| formula | space group | system | functional | calculated bandgap energy [eV] | measured |
|---|---|---|---|---|---|
| hexagonal ZnTe | P6₄22 | ε_[0001] = +1.5%, uniaxial | HSE06 | 1.37 | unstrained ZnTe (F-43m): band gap = 2.26 eV (bulk) |
| rhombohedral InZn₃ScO₆ | R3m | 2 GPa | evGW0@r2SCAN | 3.32 | - |